[r2SCAN+U] ZnMnAs2O7 (P21/c): shortest As–O bond length = 1.67 Å, shortest Zn–O bond length = 2.06 Å, shortest Mn–O bond length = 2.11 Å
[r2SCAN meta-GGA] ZrCr3Ge2 (#194): shortest Cr–Ge bond length = 2.49 Å, shortest Cr–Cr bond length = 2.54 Å, shortest Zr–Ge bond length = 2.83 Å